Calculated properties

Calculations on the Si(111)–Ta5Si3 interface, with segregated S with r2SCAN with HSE06 band edges (remark: this method failed its lab check) yield an Ec − EF at the interface of 0.29 eV and an EF − Ev at the interface of 0.83 eV.